Computed values

| crystal | case | method | remark | result |
|---|---|---|---|---|
| amorphous In-Ga oxide (In:Ga = 1:2) | O atom (bonded to 2 In and 1 Ga; 3.04 Å from the defect) at an O vacancy holding two H (charge +2; as one H on metal and a hydroxyl; the missing O was bonded to 2 In and 1 Ga; nearest metals Ga at 1.9 Å, In at 2.7 Å, Ga at 3.0 Å, Ga at 3.2 Å and In at 3.4 Å) | LAK on r²SCAN geometries | such values missed their lab check; a learned potential made the glass | quadrupole coupling C_Q of ¹⁷O 5.40 MHz |
| amorphous multicomponent oxide with In, Ga and Zn cations in a mole ratio of 10:1:1 | O atom (bonded to 3 In and 1 Ga; 2.65 Å from the defect) at an O vacancy holding two H (charge +2; as one H on metal and a hydroxyl; the missing O was bonded to 3 In and 1 Ga; nearest metals Ga at 1.8 Å, In at 2.2 Å, In at 2.5 Å, In at 2.8 Å and In at 3.6 Å) | r2SCAN | such values missed their lab check; a learned potential made the glass; includes a lasting rearrangement of the glass | quadrupole coupling C_Q of ¹⁷O -1.98 MHz; field-gradient asymmetry η 0.38 |
| amorphous InZnO_x (In/Zn = 1/3) | O atom (bonded to 4 Zn; 2.89 Å from the defect) at an O vacancy holding two H (charge 0; as two H on metals; the missing O was bonded to 4 Zn; nearest metals Zn at 1.7 Å, Zn at 2.0 Å, Zn at 2.5 Å, Zn at 3.1 Å and Zn at 3.4 Å) | HSE06 on r²SCAN geometries | such values missed their lab check; a learned potential made the glass; includes a lasting rearrangement of the glass | quadrupole coupling C_Q of ¹⁷O 1.82 MHz |
| amorphous InZnO_x (In/Zn = 2/1) | O atom (bonded to 3 In and 1 Zn; 3.51 Å from the defect) at an O vacancy with one H 2.7 Å away (charge -1; as H on metal; the missing O was bonded to 3 In and 1 Zn; the metals nearest to the vacant site are In at 1.5 Å, In at 2.1 Å, Zn at 2.2 Å, In at 2.4 Å and In at 3.7 Å) | HSE06 on r²SCAN geometries | such values missed their lab check; a learned potential made the glass; it may ionize in a larger cell; metals trap two of the electrons, and in HSE06 such forms are almost never as stable as charge +1 | quadrupole coupling C_Q of ¹⁷O -1.38 MHz |
| amorphous InZnO_x (In/Zn = 5/1) | O atom (bonded to 2 In and 2 Zn; 2.60 Å from the defect) at an O vacancy holding one H (charge +1; as H on metal; the missing O was bonded to 3 In and 1 Zn; nearest metals In at 1.8 Å, In at 2.0 Å, Zn at 2.2 Å, In at 2.4 Å and In at 3.4 Å) | r2SCAN | such values missed their lab check; a learned potential made the glass; includes a lasting rearrangement of the glass | quadrupole coupling C_Q of ¹⁷O -2.44 MHz; field-gradient asymmetry η 0.20 |
| amorphous multicomponent oxide with In, Ga and Zn cations in a mole ratio of 2:1:3 | O atom (bonded to 2 In and 2 Zn; 3.90 Å from the defect) at interstitial H (charge -1; as a hydroxyl; nearest metals Zn at 2.5 Å, Ga at 2.7 Å, Zn at 2.7 Å, In at 2.9 Å and In at 2.9 Å) | HSE06 on r²SCAN geometries | such values missed their lab check; a learned potential made the glass; it may ionize in a larger cell; metals trap two of the electrons, and in HSE06 such forms are almost never as stable as charge +1; includes a lasting rearrangement of the glass | quadrupole coupling C_Q of ¹⁷O -1.93 MHz |
| amorphous In-Ga-Zn oxide (In:Ga:Zn = 2:3:1) | O atom (bonded to 1 In, 2 Ga and 1 Zn; 3.27 Å from the defect) at interstitial H (charge -1; as a hydroxyl; nearest metals Zn at 2.2 Å, In at 2.4 Å, In at 2.6 Å, In at 2.8 Å and Ga at 3.3 Å) | HSE06 on r²SCAN geometries | such values missed their lab check; a learned potential made the glass; metals trap two of the electrons, and in HSE06 such forms are almost never as stable as charge +1 | quadrupole coupling C_Q of ¹⁷O 4.37 MHz |
| amorphous In-Ga-Zn oxide (In:Ga:Zn = 1:4:1) | O atom (bonded to 1 In, 2 Ga and 1 Zn; 3.74 Å from the defect) at an O vacancy holding one H (charge -1; as H on metal; the missing O was bonded to 1 In, 1 Ga and 1 Zn; nearest metals Zn at 2.2 Å, Ga at 2.2 Å, In at 2.5 Å, Ga at 2.8 Å and Zn at 3.1 Å) | r2SCAN | such values missed their lab check; a learned potential made the glass; it may ionize in a larger cell; metals trap two of the electrons, and in HSE06 such forms are almost never as stable as charge +1 | quadrupole coupling C_Q of ¹⁷O 3.17 MHz; field-gradient asymmetry η 0.67 |
| amorphous Ga-Zn oxide (Ga:Zn = 1:1) | O atom (bonded to 4 Zn; 1.65 Å from the defect) at interstitial H (charge +1; as a hydroxyl; nearest metals Ga at 2.4 Å, Zn at 2.6 Å, Zn at 2.6 Å, Ga at 2.6 Å and Zn at 2.7 Å) | r2SCAN | such values missed their lab check; a learned potential made the glass | quadrupole coupling C_Q of ¹⁷O 2.43 MHz; field-gradient asymmetry η 0.85 |
| amorphous GaZnO_x (Ga/Zn = 1/5) | O atom (bonded to 5 Zn; 3.70 Å from the defect) at interstitial H (charge -1; as a hydroxyl; nearest metals Ga at 2.4 Å, Zn at 2.6 Å, Zn at 2.7 Å, Zn at 2.8 Å and Zn at 2.8 Å) | r2SCAN | such values missed their lab check; a learned potential made the glass; metals trap two of the electrons, and in HSE06 such forms are almost never as stable as charge +1; includes a lasting rearrangement of the glass | quadrupole coupling C_Q of ¹⁷O 2.48 MHz; field-gradient asymmetry η 0.24 |
| amorphous multicomponent oxide with In, Ga and Zn cations in a mole ratio of 1:3:6 | O atom (bonded to 2 Ga and 1 Zn at 1.83 to 1.96 Å), defect-free, quenched sample 6 | LAK on r²SCAN geometries | such values missed their lab check; a learned potential made the glass | quadrupole coupling C_Q of ¹⁷O 4.76 MHz |
| amorphous multicomponent oxide with In, Ga and Zn cations in a mole ratio of 5:1:6 | O atom (bonded to 2 In and 1 Zn; 2.76 Å from the defect) at an O vacancy with one H 2.5 Å away (charge -1; as H on metal; the missing O was bonded to 3 In; the metals nearest to the vacant site are In at 1.9 Å, In at 2.2 Å, In at 2.4 Å, In at 2.5 Å and Ga at 3.6 Å) | HSE06 on r²SCAN geometries | such values missed their lab check; a learned potential made the glass; it may ionize in a larger cell; metals trap two of the electrons, and in HSE06 such forms are almost never as stable as charge +1; includes a lasting rearrangement of the glass | quadrupole coupling C_Q of ¹⁷O 5.54 MHz |
| amorphous In-Ga oxide (In:Ga = 2:1) | O atom (bonded to 4 In; 3.87 Å from the defect) at interstitial H (charge +1; as a hydroxyl; nearest metals In at 2.5 Å, In at 2.6 Å, In at 2.8 Å, Ga at 2.8 Å and In at 3.1 Å) | LAK on r²SCAN geometries | such values missed their lab check; a learned potential made the glass | quadrupole coupling C_Q of ¹⁷O -2.67 MHz |
| amorphous GaZnO_x (Ga/Zn = 1/2) | O atom (bonded to 1 Ga and 2 Zn; 3.05 Å from the defect) at interstitial H (charge +1; as a hydroxyl; nearest metals Zn at 2.4 Å, Ga at 2.4 Å, Zn at 2.5 Å, Zn at 2.7 Å and Ga at 2.9 Å) | LAK on r²SCAN geometries | such values missed their lab check; a learned potential made the glass | quadrupole coupling C_Q of ¹⁷O 4.42 MHz |
| amorphous Ga-Zn oxide (Ga:Zn = 2:1) | O atom (bonded to 2 Ga and 1 Zn at 1.80 to 1.91 Å), defect-free, quenched sample 4 | r²SCAN with semicore states | such values missed their lab check; a learned potential made the glass | quadrupole coupling C_Q of ¹⁷O 4.67 MHz |
| amorphous InGaZnO4 of low density (5.53 g/cm³) | O atom (bonded to 1 Ga and 2 Zn; 3.67 Å from the defect) at an O vacancy with one H 2.6 Å away (charge -1; as H on metal; the missing O was bonded to 2 In and 1 Zn; the metals nearest to the vacant site are In at 1.5 Å, In at 1.9 Å, Zn at 3.3 Å, Zn at 3.4 Å and Zn at 3.5 Å) | LAK on r²SCAN geometries | such values missed their lab check; a learned potential made the glass; the structure isn't a minimum in HSE06; metals trap two of the electrons, and in HSE06 such forms are almost never as stable as charge +1 | quadrupole coupling C_Q of ¹⁷O -4.34 MHz |